Formula; Symmetry; System; Functional; Remark; Result
GaInSe3; Cc, #9; -; HSE06; -; calculated electronic band gap 1.8 eV
MoS4Zr; Pmmn, #59; +3.6% [100] uniaxial strain; rVV10; -; V/N 21 Å3/atom
BiAlF6; R-3; -; PBEsol; doubtful; mh* (harmonic average over directions) 6.013 m_e
ordered BaSe0.2S0.6Te0.2; Cm, #8; -; PET-MAD-S 1.6 (machine-learned potential); -; V/N 36 Å3/atom
HfNiRh2; P4/mmm, #123; -; HSE12; without LO-TO splitting; maximum zone-center phonon frequency (no LO-TO splitting) 242 cm⁻¹
HgP2; P63/mmc, #194; -; HSE06+D3(BJ); -; "calculated direct band gap 0.211 eV; G_Hill 23.73 GPa; E_Hill 58.60 GPa; elastic stiffness constant C11 126.7 GPa; elastic stiffness constant C12 21.03 GPa; elastic stiffness constant C13 10.50 GPa"
AgCu4Nb; F-43m, #216; using the NbRuCu4 cell parameters; LDA; -; calculated electronic band gap 0.0 eV
Cs2H4Sr; I4/mmm, #139; -; vdW-DF2; -; ΔEf -0.5 eV/atom